Relaxed structures from a DFT study of Sn substituting for W at the (114)[1-10] symmetric tilt grain boundary in C11b WSi2

They can include metastable forms and reference structures, such as a clean host or a free molecule. Learned potentials proposed many of the starting structures, and made any amorphous part.

A periodic cell (Si96SnW47), relaxed in r2SCAN with the first 24 atoms held:
144
Lattice="6.8128 -5.9878 0 6.8128 5.9878 0 0 0 24.0096" pbc="T T T"
Si 7.663 -3.423 0.211
Si 5.392 2.565 0.211
Si 9.934 2.565 0.211
W 2.41 -1.005 0.593
W 6.952 -1.005 0.593
W 11.494 -1.005 0.593
Si 2.732 1.498 1.086
Si 7.274 1.498 1.086
Si 11.815 1.498 1.086
Si 4.811 -1.777 1.706
Si 9.353 -1.777 1.706
Si 7.082 4.211 1.706
Si 1.899 0.114 22.129
Si 6.441 0.114 22.129
Si 10.982 0.114 22.129
Si 6.487 -2.533 22.416
Si 4.215 3.455 22.416
Si 8.757 3.455 22.416
W 6.388 -5.093 22.952
W 4.117 0.895 22.952
W 8.659 0.895 22.952
Si 4.546 -1.522 23.356
Si 9.088 -1.522 23.356
Si 6.817 4.466 23.356
W 7.22 -5.236 2.111
W 4.95 0.751 2.11
W 9.49 0.751 2.113
Si 7.117 -2.68 2.589
Si 4.847 3.308 2.585
Si 9.387 3.305 2.583
Si 2.638 -0.098 3.062
Si 7.179 -0.098 3.067
Si 11.721 -0.097 3.066
W 4.89 -3.522 3.564
W 9.433 -3.522 3.56
W 7.162 2.466 3.562
Si 4.911 -0.936 4.089
Si 9.451 -0.935 4.09
Si 7.181 5.056 4.09
Si 7.171 -4.369 4.537
Si 4.903 1.616 4.533
Si 9.442 1.615 4.537
W 2.645 -1.807 5.043
W 4.917 4.186 5.05
W 7.186 -1.803 5.056
Si 2.646 0.763 5.537
Si 7.185 0.758 5.551
Si 11.725 0.762 5.551
Si 4.918 -2.656 6.029
Si 9.46 -2.653 6.02
Si 7.189 3.335 6.022
W 0.386 -0.073 6.516
W 4.922 -0.083 6.515
W 9.459 -0.083 6.521
Si 7.193 -3.498 7.045
Si 4.934 2.496 7.026
Si 9.465 2.483 7.04
Si 2.654 -0.943 7.471
Si 7.191 -0.919 7.534
Si 11.743 -0.902 7.516
W 2.67 1.627 8.003
W 7.203 1.631 8.017
W 11.742 1.63 8.023
Si 4.929 -1.776 8.505
Si 9.446 -1.76 8.485
Si 7.194 4.241 8.488
Si 4.971 0.769 8.93
Si 7.217 -5.191 8.978
Si 9.488 0.754 8.964
W 4.935 3.382 9.448
W 7.158 -2.645 9.508
W 9.433 3.34 9.458
Si 2.728 -0.186 9.87
Si 7.235 -0.107 10.131
Si 11.78 -0.104 10.137
Si 9.53 -3.384 10.339
Si 4.849 -3.452 10.417
Si 7.193 2.56 10.407
W 9.551 -0.928 10.919
W 7.327 5.135 10.923
W 4.997 -0.887 10.95
Si 4.787 1.62 11.229
Si 9.097 1.498 11.338
Si 6.701 -4.479 11.448
Si 8.066 -2.54 12.063
Si 6.056 3.508 12.232
Si 3.689 -2.532 12.262
Sn 2.431 0.749 12.362
W 6.69 1.05 12.634
W 11.122 1.032 12.664
Si 10.875 -1.516 13.075
Si 6.302 -1.429 13.131
Si 8.522 4.29 13.16
Si 4.427 1.829 13.673
Si 8.815 1.771 13.714
Si 6.431 -4.224 13.781
W 8.65 -0.793 14.097
W 4.093 -0.727 14.143
W 6.343 5.207 14.159
Si 4.207 -3.304 14.63
Si 8.698 -3.306 14.627
Si 6.528 2.669 14.64
Si 1.829 0.074 15.132
Si 6.444 0.104 15.109
Si 10.948 0.091 15.099
W 6.43 -2.455 15.585
W 4.171 3.508 15.576
W 8.727 3.516 15.625
Si 4.144 0.946 16.105
Si 8.707 0.93 16.114
Si 6.408 -5.063 16.15
Si 4.162 -1.614 16.591
Si 8.726 -1.627 16.554
Si 6.431 4.362 16.583
W 8.691 -4.189 17.084
W 6.438 1.796 17.086
W 10.973 1.8 17.091
Si 1.895 -0.759 17.593
Si 6.439 -0.759 17.587
Si 10.98 -0.768 17.582
Si 6.434 -3.337 18.07
Si 8.713 2.644 18.073
Si 4.172 2.651 18.056
W 4.17 0.083 18.548
W 8.713 0.072 18.54
W 13.252 0.073 18.558
Si 4.174 -2.493 19.082
Si 8.716 -2.497 19.076
Si 6.446 3.491 19.081
Si 1.906 0.921 19.561
Si 6.452 0.917 19.56
Si 10.992 0.916 19.561
W 1.907 -1.633 20.044
W 6.45 -1.632 20.039
W 10.99 -1.633 20.039
Si 6.467 -4.227 20.533
Si 4.196 1.763 20.53
Si 8.739 1.759 20.532
Si 4.167 -0.768 20.99
Si 8.711 -0.771 20.989
Si 6.437 5.216 20.994
W 4.224 -3.35 21.51
W 8.765 -3.349 21.51
W 6.495 2.637 21.51

A periodic cell (Si96SnW47), relaxed in r2SCAN with the first 24 atoms held:
144
Lattice="6.8128 -5.9878 0 6.8128 5.9878 0 0 0 24.0096" pbc="T T T"
Si 7.663 -3.423 0.211
Si 5.392 2.565 0.211
Si 9.934 2.565 0.211
W 2.41 -1.005 0.593
W 6.952 -1.005 0.593
W 11.494 -1.005 0.593
Si 2.732 1.498 1.086
Si 7.274 1.498 1.086
Si 11.815 1.498 1.086
Si 4.811 -1.777 1.706
Si 9.353 -1.777 1.706
Si 7.082 4.211 1.706
Si 1.899 0.114 22.129
Si 6.441 0.114 22.129
Si 10.982 0.114 22.129
Si 6.487 -2.533 22.416
Si 4.215 3.455 22.416
Si 8.757 3.455 22.416
W 6.388 -5.093 22.952
W 4.117 0.895 22.952
W 8.659 0.895 22.952
Si 4.546 -1.522 23.356
Si 9.088 -1.522 23.356
Si 6.817 4.466 23.356
W 7.194 -5.243 2.107
W 4.922 0.745 2.107
W 9.462 0.745 2.106
Si 7.095 -2.685 2.581
Si 4.823 3.301 2.578
Si 9.364 3.301 2.581
Si 2.604 -0.104 3.057
Si 7.145 -0.102 3.061
Si 11.688 -0.103 3.056
W 4.853 -3.528 3.555
W 9.396 -3.528 3.56
W 7.122 2.46 3.563
Si 4.861 -0.942 4.084
Si 9.404 -0.939 4.083
Si 7.134 5.046 4.081
Si 7.122 -4.376 4.526
Si 4.852 1.603 4.525
Si 9.393 1.609 4.526
W 2.592 -1.812 5.042
W 7.125 -1.808 5.043
W 4.86 4.169 5.039
Si 2.574 0.748 5.53
Si 11.666 0.745 5.527
Si 7.124 0.752 5.546
Si 4.849 -2.668 6.008
Si 9.389 -2.658 6.008
Si 7.127 3.327 6.016
W 0.314 -0.088 6.499
W 4.839 -0.092 6.53
W 9.389 -0.09 6.502
Si 7.109 -3.499 7.025
Si 4.856 2.487 7
Si 9.385 2.472 7.022
Si 2.558 -0.947 7.505
Si 7.11 -0.928 7.512
Si 11.66 -0.925 7.488
W 2.553 1.616 8.009
W 7.138 1.61 8.034
W 11.658 1.606 7.98
Si 4.806 -1.839 8.435
Si 9.37 -1.771 8.473
Si 7.095 4.221 8.483
Si 7.101 -5.222 8.939
Si 4.829 0.858 8.896
Si 9.445 0.747 8.952
W 4.814 3.349 9.385
W 7.051 -2.618 9.464
W 9.336 3.307 9.486
Si 2.516 -0.103 10.027
Si 7.287 -0.102 10.083
Si 11.716 -0.129 10.096
Si 4.802 -3.524 10.334
Si 9.345 -3.513 10.371
Si 7.035 2.551 10.427
W 9.53 -0.963 10.903
W 7.19 5.115 10.894
Sn 4.947 -0.613 11.199
Si 6.79 -4.443 11.331
Si 8.98 1.398 11.37
Si 4.56 2.252 11.595
Si 3.553 -2.655 12.108
Si 8.175 -2.526 12.178
Si 6.394 3.501 12.485
W 11.205 1.015 12.583
W 2.095 1.05 12.62
W 6.618 1.055 12.683
Si 10.993 -1.546 13.063
Si 1.886 -1.418 13.111
Si 6.489 -1.517 13.325
Si 6.554 -4.202 13.719
Si 8.81 1.799 13.729
Si 4.255 1.722 13.813
W 8.781 -0.716 14.124
W 4.238 -0.757 14.159
W 6.471 5.271 14.175
Si 4.279 -3.301 14.612
Si 8.812 -3.283 14.613
Si 6.529 2.658 14.72
Si 1.963 0.12 15.115
Si 11.051 0.107 15.097
Si 6.523 0.12 15.153
W 6.521 -2.464 15.64
W 4.238 3.527 15.598
W 8.784 3.536 15.587
Si 6.503 -5.029 16.135
Si 8.789 0.952 16.13
Si 4.232 0.933 16.162
Si 4.24 -1.616 16.59
Si 8.789 -1.603 16.575
Si 6.505 4.384 16.592
W 8.775 -4.176 17.087
W 6.504 1.81 17.113
W 11.04 1.813 17.083
Si 1.954 -0.755 17.594
Si 6.502 -0.756 17.606
Si 11.039 -0.751 17.589
Si 6.5 -3.336 18.087
Si 4.225 2.663 18.072
Si 8.772 2.66 18.073
W 4.22 0.083 18.559
W 8.765 0.088 18.552
W 13.304 0.085 18.553
Si 4.218 -2.488 19.085
Si 8.761 -2.485 19.083
Si 6.489 3.5 19.092
Si 1.947 0.926 19.563
Si 6.492 0.922 19.575
Si 11.033 0.925 19.562
W 1.94 -1.625 20.044
W 6.483 -1.628 20.049
W 11.024 -1.625 20.043
Si 6.494 -4.224 20.538
Si 4.223 1.767 20.536
Si 8.767 1.766 20.534
Si 4.189 -0.766 20.997
Si 8.734 -0.764 20.993
Si 6.46 5.223 20.994
W 4.241 -3.346 21.508
W 8.783 -3.346 21.507
W 6.512 2.641 21.511

A periodic cell (Si96SnW47), relaxed in r2SCAN with the first 24 atoms held:
144
Lattice="6.8128 -5.9878 0 6.8128 5.9878 0 0 0 24.0096" pbc="T T T"
Si 7.663 -3.423 0.211
Si 5.392 2.565 0.211
Si 9.934 2.565 0.211
W 2.41 -1.005 0.593
W 6.952 -1.005 0.593
W 11.494 -1.005 0.593
Si 2.732 1.498 1.086
Si 7.274 1.498 1.086
Si 11.815 1.498 1.086
Si 4.811 -1.777 1.706
Si 9.353 -1.777 1.706
Si 7.082 4.211 1.706
Si 1.899 0.114 22.129
Si 6.441 0.114 22.129
Si 10.982 0.114 22.129
Si 6.487 -2.533 22.416
Si 4.215 3.455 22.416
Si 8.757 3.455 22.416
W 6.388 -5.093 22.952
W 4.117 0.895 22.952
W 8.659 0.895 22.952
Si 4.546 -1.522 23.356
Si 9.088 -1.522 23.356
Si 6.817 4.466 23.356
W 7.204 -5.246 2.111
W 4.932 0.742 2.12
W 9.474 0.743 2.118
Si 7.104 -2.688 2.583
Si 4.833 3.298 2.585
Si 9.374 3.299 2.584
Si 2.618 -0.107 3.062
Si 7.16 -0.11 3.065
Si 11.701 -0.108 3.061
W 4.871 -3.531 3.564
W 9.408 -3.531 3.566
W 7.14 2.449 3.569
Si 4.876 -0.948 4.093
Si 9.43 -0.949 4.093
Si 7.152 5.032 4.082
Si 7.143 -4.389 4.524
Si 4.871 1.603 4.539
Si 9.418 1.603 4.535
W 2.611 -1.823 5.049
W 7.154 -1.823 5.074
W 4.883 4.162 5.053
Si 2.605 0.743 5.544
Si 11.691 0.739 5.536
Si 7.15 0.754 5.552
Si 4.871 -2.677 6.027
Si 9.429 -2.68 6.032
Si 7.149 3.303 6.019
W 0.338 -0.118 6.495
W 4.865 -0.096 6.538
W 9.44 -0.098 6.533
Si 7.149 -3.596 6.979
Si 9.411 2.473 7.037
Si 4.888 2.473 7.051
Si 2.574 -0.934 7.513
Si 7.161 -0.889 7.457
Si 11.713 -0.944 7.518
W 2.598 1.616 8.043
W 7.152 1.59 8.042
W 11.7 1.609 8.015
Si 4.705 -1.787 8.481
Si 9.523 -1.778 8.495
Si 7.123 4.184 8.486
Si 7.164 -5.302 8.918
Si 4.917 0.737 8.985
Si 9.426 0.748 8.977
W 9.353 3.319 9.449
W 4.864 3.317 9.471
Sn 7.031 -2.503 9.692
Si 11.759 -0.156 10.097
Si 2.667 -0.129 10.141
Si 7.235 0.08 10.325
Si 4.654 -3.564 10.446
Si 7.133 2.561 10.43
Si 9.491 -3.454 10.46
W 4.992 -0.954 10.911
W 9.554 -0.898 10.944
W 7.262 5.068 10.896
Si 4.512 1.436 11.372
Si 9.096 1.544 11.363
Si 6.673 -4.619 11.458
Si 5.981 3.46 12.241
Si 3.743 -2.516 12.331
Si 8.395 -2.518 12.381
W 2.047 1.057 12.63
W 11.147 1.031 12.65
W 6.566 1.053 12.675
Si 1.823 -1.479 13.084
Si 6.412 -1.48 13.075
Si 10.917 -1.476 13.117
Si 4.237 1.811 13.723
Si 8.778 1.826 13.712
Si 6.525 -4.159 13.753
W 4.188 -0.711 14.122
W 8.722 -0.699 14.149
W 6.433 5.285 14.105
Si 4.236 -3.282 14.648
Si 6.501 2.721 14.638
Si 8.785 -3.291 14.665
Si 1.937 0.119 15.09
Si 6.478 0.124 15.11
Si 11.015 0.123 15.115
W 6.482 -2.436 15.591
W 4.21 3.552 15.596
W 8.749 3.555 15.591
Si 6.474 -5.026 16.125
Si 4.207 0.967 16.12
Si 8.743 0.973 16.125
Si 4.208 -1.587 16.566
Si 8.751 -1.586 16.577
Si 6.48 4.399 16.566
W 8.742 -4.164 17.086
W 6.469 1.828 17.088
W 11.014 1.827 17.086
Si 1.932 -0.739 17.581
Si 6.473 -0.737 17.586
Si 11.016 -0.739 17.587
Si 6.474 -3.315 18.063
Si 4.202 2.672 18.065
Si 8.743 2.676 18.062
W 4.199 0.098 18.545
W 8.742 0.098 18.548
W 13.283 0.098 18.545
Si 4.199 -2.476 19.077
Si 8.741 -2.477 19.078
Si 6.47 3.512 19.077
Si 1.932 0.932 19.56
Si 6.473 0.935 19.558
Si 11.015 0.933 19.56
W 1.926 -1.618 20.042
W 6.468 -1.619 20.041
W 11.009 -1.618 20.042
Si 6.483 -4.215 20.529
Si 4.212 1.772 20.53
Si 8.754 1.772 20.529
Si 4.181 -0.76 20.989
Si 8.722 -0.76 20.99
Si 6.451 5.227 20.989
W 4.234 -3.342 21.507
W 8.775 -3.342 21.508
W 6.504 2.646 21.508

A periodic cell (Si96SnW47), relaxed in r2SCAN with the first 24 atoms held:
144
Lattice="6.8128 -5.9878 0 6.8128 5.9878 0 0 0 24.0096" pbc="T T T"
Si 7.663 -3.423 0.211
Si 5.392 2.565 0.211
Si 9.934 2.565 0.211
W 2.41 -1.005 0.593
W 6.952 -1.005 0.593
W 11.494 -1.005 0.593
Si 2.732 1.498 1.086
Si 7.274 1.498 1.086
Si 11.815 1.498 1.086
Si 4.811 -1.777 1.706
Si 9.353 -1.777 1.706
Si 7.082 4.211 1.706
Si 1.899 0.114 22.129
Si 6.441 0.114 22.129
Si 10.982 0.114 22.129
Si 6.487 -2.533 22.416
Si 4.215 3.455 22.416
Si 8.757 3.455 22.416
W 6.388 -5.093 22.952
W 4.117 0.895 22.952
W 8.659 0.895 22.952
Si 4.546 -1.522 23.356
Si 9.088 -1.522 23.356
Si 6.817 4.466 23.356
W 7.197 -5.24 2.11
W 4.927 0.748 2.109
W 9.468 0.748 2.111
Si 7.099 -2.683 2.587
Si 4.829 3.305 2.587
Si 9.37 3.305 2.586
Si 2.61 -0.098 3.066
Si 7.152 -0.1 3.066
Si 11.693 -0.1 3.067
W 4.86 -3.524 3.561
W 9.403 -3.523 3.564
W 7.132 2.464 3.562
Si 4.871 -0.937 4.089
Si 9.414 -0.938 4.092
Si 7.142 5.052 4.091
Si 7.132 -4.374 4.537
Si 4.862 1.615 4.536
Si 9.404 1.613 4.537
W 2.599 -1.807 5.048
W 7.142 -1.807 5.051
W 4.869 4.182 5.053
Si 2.594 0.756 5.547
Si 7.135 0.756 5.545
Si 11.675 0.756 5.551
Si 4.863 -2.657 6.023
Si 9.405 -2.657 6.029
Si 7.135 3.331 6.022
W 0.322 -0.084 6.517
W 4.865 -0.082 6.509
W 9.402 -0.088 6.529
Si 7.13 -3.508 7.037
Si 4.862 2.493 7.044
Si 9.402 2.491 7.035
Si 2.591 -0.917 7.517
Si 7.125 -0.927 7.514
Si 11.674 -0.927 7.523
W 2.587 1.629 8.018
W 7.128 1.623 8.004
W 11.669 1.621 8.007
Si 4.842 -1.766 8.481
Si 9.388 -1.771 8.512
Si 7.118 4.218 8.491
Si 4.867 0.772 8.944
Si 9.405 0.767 8.949
Si 7.145 -5.222 8.957
W 9.369 3.344 9.45
W 7.092 -2.648 9.482
W 4.835 3.345 9.485
Si 2.603 -0.114 10.113
Si 7.135 -0.117 10.058
Si 11.658 -0.137 10.093
Si 9.435 -3.479 10.382
Si 4.818 -3.447 10.382
Si 7.142 2.516 10.373
W 4.911 -0.886 10.886
W 7.193 5.072 10.912
W 9.401 -0.895 10.977
Si 6.718 -4.553 11.318
Si 9.181 1.559 11.284
Si 4.585 1.528 11.357
Si 7.984 -2.665 11.98
Si 6.046 3.359 12.236
Si 3.796 -2.531 12.277
W 6.789 0.944 12.555
W 2.057 1.046 12.636
W 11.275 1.058 12.595
Si 1.828 -1.47 13.025
Si 6.189 -1.544 12.961
Si 10.992 -1.503 13.008
Si 8.854 2.063 13.562
Si 6.576 -4.222 13.725
Si 4.21 1.807 13.697
Sn 8.644 -0.679 14.006
W 4.128 -0.752 14.147
W 6.471 5.229 14.124
Si 4.281 -3.303 14.611
Si 6.542 2.663 14.594
Si 8.792 -3.388 14.663
Si 1.922 0.077 15.092
Si 6.301 0.123 15.073
Si 11.129 0.12 15.067
W 6.53 -2.434 15.586
W 4.231 3.536 15.565
W 8.768 3.522 15.596
Si 6.506 -5.052 16.12
Si 4.176 0.946 16.122
Si 8.78 1.022 16.171
Si 4.227 -1.606 16.57
Si 6.502 4.379 16.559
Si 8.782 -1.683 16.681
W 6.468 1.807 17.044
W 8.753 -4.192 17.09
W 11.049 1.813 17.055
Si 1.945 -0.762 17.591
Si 6.487 -0.75 17.578
Si 11.041 -0.755 17.572
Si 6.49 -3.325 18.059
Si 4.217 2.658 18.067
Si 8.758 2.668 18.063
W 4.21 0.084 18.544
W 8.76 0.086 18.531
W 13.296 0.082 18.54
Si 4.215 -2.487 19.075
Si 8.752 -2.498 19.098
Si 6.479 3.5 19.072
Si 1.942 0.912 19.569
Si 6.479 0.92 19.557
Si 11.033 0.921 19.559
W 1.934 -1.634 20.032
W 6.479 -1.625 20.035
W 11.016 -1.627 20.037
Si 6.491 -4.223 20.532
Si 4.221 1.763 20.533
Si 8.763 1.762 20.532
Si 4.186 -0.768 20.991
Si 8.729 -0.765 20.993
Si 6.457 5.22 20.991
W 4.239 -3.347 21.494
W 8.781 -3.35 21.503
W 6.511 2.64 21.493

A periodic cell (Si96SnW47), relaxed in r2SCAN with the first 24 atoms held:
144
Lattice="6.8128 -5.9878 0 6.8128 5.9878 0 0 0 24.0096" pbc="T T T"
Si 7.663 -3.423 0.211
Si 5.392 2.565 0.211
Si 9.934 2.565 0.211
W 2.41 -1.005 0.593
W 6.952 -1.005 0.593
W 11.494 -1.005 0.593
Si 2.732 1.498 1.086
Si 7.274 1.498 1.086
Si 11.815 1.498 1.086
Si 4.811 -1.777 1.706
Si 9.353 -1.777 1.706
Si 7.082 4.211 1.706
Si 1.899 0.114 22.129
Si 6.441 0.114 22.129
Si 10.982 0.114 22.129
Si 6.487 -2.533 22.416
Si 4.215 3.455 22.416
Si 8.757 3.455 22.416
W 6.388 -5.093 22.952
W 4.117 0.895 22.952
W 8.659 0.895 22.952
Si 4.546 -1.522 23.356
Si 9.088 -1.522 23.356
Si 6.817 4.466 23.356
W 7.197 -5.237 2.104
W 4.926 0.751 2.104
W 9.468 0.751 2.105
Si 7.099 -2.68 2.585
Si 4.828 3.309 2.587
Si 9.37 3.308 2.586
Si 2.608 -0.094 3.067
Si 7.152 -0.095 3.065
Si 11.692 -0.095 3.067
W 4.86 -3.52 3.558
W 9.402 -3.518 3.559
W 7.131 2.469 3.557
Si 4.87 -0.931 4.086
Si 9.412 -0.931 4.091
Si 7.141 5.057 4.088
Si 7.132 -4.368 4.535
Si 4.861 1.621 4.534
Si 9.403 1.62 4.536
W 2.598 -1.799 5.046
W 7.14 -1.801 5.044
W 4.87 4.19 5.048
Si 2.591 0.768 5.55
Si 7.134 0.765 5.543
Si 11.675 0.763 5.549
Si 4.862 -2.653 6.019
Si 9.404 -2.646 6.028
Si 7.134 3.341 6.022
W 0.32 -0.074 6.509
W 4.862 -0.074 6.501
W 9.405 -0.073 6.516
Si 7.128 -3.489 7.035
Si 4.859 2.504 7.039
Si 9.403 2.498 7.037
Si 2.586 -0.911 7.516
Si 7.129 -0.913 7.51
Si 11.666 -0.912 7.528
W 2.586 1.641 8.012
W 7.132 1.64 7.999
W 11.666 1.634 8.013
Si 4.837 -1.765 8.466
Si 9.381 -1.758 8.506
Si 7.112 4.23 8.492
Si 7.143 -5.223 8.934
Si 4.869 0.79 8.93
Si 9.411 0.779 8.961
W 7.092 -2.637 9.453
W 4.815 3.362 9.473
W 9.365 3.357 9.471
Si 7.139 -0.108 10.049
Si 2.599 -0.094 10.089
Si 11.677 -0.111 10.129
Si 4.855 -3.446 10.393
Si 9.354 -3.421 10.426
Si 7.109 2.547 10.376
W 4.903 -0.877 10.844
W 7.205 5.096 10.918
W 9.419 -0.885 10.951
Si 6.842 -4.456 11.259
Si 4.527 1.526 11.292
Si 9.073 1.554 11.316
Si 3.668 -2.538 12.163
Si 5.956 3.437 12.202
Si 8.24 -2.552 12.347
W 6.687 1.033 12.532
W 2.096 1.021 12.633
W 11.162 1.038 12.632
Si 6.267 -1.443 12.822
Si 10.911 -1.489 13.05
Si 1.791 -1.494 13.052
Si 6.544 -4.262 13.603
Si 4.301 1.79 13.658
Si 8.808 1.772 13.689
W 4.176 -0.76 14.099
W 6.44 5.258 14.149
W 8.764 -0.733 14.167
Si 4.128 -3.299 14.573
Si 8.971 -3.337 14.588
Si 6.532 2.717 14.559
Si 6.475 0.228 14.938
Si 1.919 0.095 15.084
Si 11.02 0.1 15.089
Sn 6.571 -2.416 15.55
W 4.274 3.512 15.584
W 8.735 3.531 15.573
Si 4.231 0.932 16.079
Si 8.745 0.941 16.092
Si 6.48 -5.145 16.161
Si 4.082 -1.608 16.565
Si 8.948 -1.593 16.587
Si 6.499 4.352 16.569
W 6.485 1.79 17.048
W 8.752 -4.174 17.068
W 11.034 1.812 17.069
Si 1.92 -0.761 17.583
Si 11.068 -0.758 17.592
Si 6.481 -0.691 17.654
Si 8.749 2.657 18.047
Si 4.226 2.652 18.052
Si 6.484 -3.427 18.163
W 4.194 0.083 18.517
W 8.774 0.084 18.525
W 13.298 0.059 18.565
Si 4.199 -2.499 19.074
Si 8.762 -2.498 19.075
Si 6.483 3.48 19.077
Si 1.944 0.913 19.57
Si 6.485 0.93 19.558
Si 11.027 0.918 19.569
W 1.935 -1.633 20.033
W 6.476 -1.633 20.021
W 11.02 -1.634 20.036
Si 4.218 1.762 20.53
Si 8.764 1.763 20.532
Si 6.492 -4.238 20.556
Si 4.181 -0.77 20.99
Si 8.737 -0.769 20.991
Si 6.457 5.206 21.001
W 4.24 -3.348 21.499
W 8.78 -3.348 21.496
W 6.51 2.632 21.49

A slab (Si96SnW47), relaxed in r2SCAN with the first 24 atoms held:
144
Lattice="6.8128 -5.9878 0 6.8128 5.9878 0 0 0 37.21" pbc="T T F"
Si 1.984 0.124 16.901
Si 6.526 0.124 16.901
Si 11.068 0.124 16.901
Si 6.538 -2.527 17.208
Si 4.267 3.461 17.208
Si 8.809 3.461 17.208
W 6.48 -5.102 17.763
W 4.209 0.886 17.763
W 8.751 0.886 17.763
Si 4.564 -1.54 18.155
Si 9.106 -1.54 18.155
Si 6.835 4.448 18.155
Si 7.688 -3.392 19.041
Si 5.416 2.596 19.041
Si 9.958 2.596 19.041
W 2.389 -0.975 19.374
W 6.931 -0.975 19.374
W 11.473 -0.975 19.374
Si 2.749 1.519 19.88
Si 7.291 1.519 19.88
Si 11.833 1.519 19.88
Si 4.812 -1.76 20.519
Si 9.355 -1.76 20.519
Si 7.083 4.228 20.519
Si 8.821 0.549 6.474
Si 6.519 -5.625 6.572
Si 4.314 0.354 6.571
W 6.581 0.768 7.547
W 11.061 0.767 7.545
Si 1.999 -1.504 7.938
Si 6.636 -1.697 7.957
Si 10.983 -1.7 7.955
Si 6.494 -4.075 8.324
Si 4.331 1.91 8.322
Si 8.817 2.028 8.261
W 4.267 -0.765 8.912
W 8.813 -0.742 8.935
W 6.544 5.222 8.915
Si 4.257 -3.325 9.29
Si 8.812 -3.268 9.29
Si 6.559 2.664 9.288
Si 2 0.072 9.815
Si 6.541 0.071 9.91
Si 11.084 0.07 9.909
W 6.532 -2.479 10.416
W 4.278 3.508 10.415
W 8.813 3.486 10.425
Si 6.546 -5.042 10.828
Si 4.265 0.947 10.827
Si 8.812 0.956 10.849
Si 8.812 -1.637 11.348
Si 4.259 -1.638 11.352
Si 6.552 4.35 11.352
W 8.813 -4.189 11.841
W 6.537 1.792 11.875
W 11.089 1.792 11.875
Si 1.999 -0.757 12.329
Si 6.538 -0.768 12.365
Si 11.086 -0.768 12.365
Si 6.533 -3.348 12.85
Si 4.279 2.639 12.85
Si 8.813 2.646 12.841
W 4.267 0.079 13.334
W 8.812 0.076 13.337
W 13.356 0.078 13.335
Si 4.266 -2.495 13.858
Si 8.811 -2.498 13.855
Si 6.543 3.493 13.858
Si 2 0.921 14.32
Si 6.542 0.924 14.332
Si 11.085 0.924 14.332
W 1.998 -1.63 14.841
W 6.542 -1.63 14.84
W 11.08 -1.63 14.839
Si 6.552 -4.226 15.323
Si 4.275 1.762 15.323
Si 8.819 1.765 15.322
Si 4.255 -0.766 15.772
Si 8.8 -0.766 15.774
Si 6.531 5.222 15.772
W 4.297 -3.345 16.3
W 8.837 -3.345 16.298
W 6.565 2.643 16.3
W 7.21 -5.219 20.922
W 4.938 0.768 20.923
W 9.482 0.769 20.923
Si 7.104 -2.659 21.407
Si 4.833 3.327 21.407
Si 9.375 3.327 21.406
Si 2.623 -0.077 21.881
Si 7.166 -0.077 21.879
Si 11.708 -0.077 21.88
W 4.871 -3.503 22.37
W 9.413 -3.504 22.37
W 7.142 2.485 22.367
Si 4.888 -0.912 22.921
Si 9.43 -0.913 22.921
Si 7.159 5.073 22.92
Si 7.147 -4.355 23.363
Si 4.875 1.634 23.365
Si 9.418 1.634 23.365
W 2.618 -1.788 23.859
W 7.161 -1.788 23.857
W 4.891 4.2 23.859
Si 2.611 0.772 24.376
Si 7.153 0.769 24.375
Si 11.696 0.772 24.376
Si 4.884 -2.638 24.849
Si 9.43 -2.639 24.848
Si 7.157 3.348 24.85
W 4.884 -0.067 25.348
W 9.428 -0.067 25.348
W 0.343 -0.065 25.353
Si 7.156 -3.498 25.851
Si 4.886 2.488 25.869
Si 9.427 2.487 25.87
Si 2.617 -0.924 26.371
Si 7.156 -0.903 26.382
Si 11.695 -0.923 26.371
W 2.612 1.636 26.813
W 11.703 1.637 26.814
W 7.157 1.653 26.796
Si 4.887 -1.781 27.329
Si 9.426 -1.781 27.328
Si 7.156 4.194 27.331
Si 7.157 -5.194 27.9
Si 4.909 0.82 27.927
Si 9.403 0.822 27.927
W 7.158 -2.641 28.256
W 4.885 3.366 28.293
W 9.427 3.367 28.292
Si 2.617 0.052 28.878
Si 11.698 0.053 28.88
Si 7.157 0.012 28.961
Si 4.909 -3.498 29.297
Si 9.404 -3.5 29.297
Si 7.158 2.405 29.269
W 4.863 -1.024 29.692
W 9.453 -1.024 29.691
W 7.159 4.925 29.715
Si 2.617 -1.356 30.727
Si 11.7 -1.363 30.724
Sn 7.154 -4.392 30.812
Si 7.159 -1.6 30.753
